Computed values

| compound | symmetry | case | functional | remark | result |
|---|---|---|---|---|---|
| magnesium orthogermanate | Fd-3m, #227 | - | PET-MAD-S 1.6 (machine-learned potential) | - | Tr(κ_L)/3 at 300 K 32.04 W/m-K; Tr(κ_L)/3 at 300 K with zero isotopic mass variance 33.47 W/m-K |
| Cd6Se2TeS3 | P1, #1 | - | DD-r2SCANH | - | calculated band gap 1.9 eV |
| Sn2In2Te5 | P-3m1, #164 | - | rVV10 | - | wavenumber of the lowest-lying optical phonon at the Brillouin zone centre (negative if imaginary) -25.08 1/cm |
| Cu4Ni2Sn3Sb3 | R32 | +2% biaxial strain in the (11-20) plane | HISS | - | calculated band gap 0.0 eV |
| sulphur | Cmme, #67 | - | rVV10 | doubtful: it relaxed to a cell whose proportions differ from the given one's by over 8% | wavenumber of the lowest-lying optical phonon at the Brillouin zone centre (negative if imaginary) 76.65 1/cm |
| ZrPt6Si4 | P-6m2, #187 | - | r²SCAN | - | V/N 15 Å³/atom |
| TiSnS4 | Cm | - | PBEsol+DMFT | - | maximum long-time d-shell magnetic moment in the paramagnetic phase 0.024 μB; maximum equal-time d-shell moment 1.414 μB |
| Ti6MoW3Al2 | I4mm, #107 | - | PET-OMat-S (machine-learned potential) | - | formation energy -0.2 eV/atom |
| CoNiAs | P4/nmm, #129 | - | r²SCAN | - | maximum zone-centre vibrational frequency of the computational cell 349.3 1/cm |
| skippenite (Bi2Se2Te) | - | [1-100]–[11-20] shear strain: +1.2% | HSE06+D3(BJ) | - | wavenumber of the lowest-lying optical phonon at the Brillouin zone centre (negative if imaginary) 45.81 1/cm |
| Na2TiCrSe4 | P2/m | - | r²SCAN | without LO-TO splitting | highest-frequency Γ mode without LO–TO splitting 278 1/cm |
| CsRbP2F8 | C2 | - | r²SCAN | - | wavenumber of the lowest-lying optical phonon at the Brillouin zone centre (negative if imaginary) 38.26 1/cm; mean electronic dielectric constant ε_∞ 2.042; isotropically averaged refractive index n(λ → ∞) 1.429 |
| SbGaTe3 | P2_1/m, #11 | - | r2SCAN+D3(BJ) | - | wavenumber of the lowest-lying optical phonon at the Brillouin zone centre (negative if imaginary) 21.19 1/cm |
| ZrV3C4 | Pmmm, #47 | - | PET-OMat-S (machine-learned potential) | - | wavenumber of the lowest-lying optical phonon at the Brillouin zone centre (negative if imaginary) 125.2 1/cm |
| BeZnSTe | R3m, #160 | [0001] axis strained uniaxially by +1.6% | r²SCAN | - | E_strain 2.064 meV atom⁻¹; σ_uniaxial (tensile > 0) 1.976 GPa |
| WMo2 | P-1, #2 | +1.5% (010) biaxial strain | r²SCAN | without LO-TO splitting | highest-frequency Γ mode without LO–TO splitting 258 1/cm |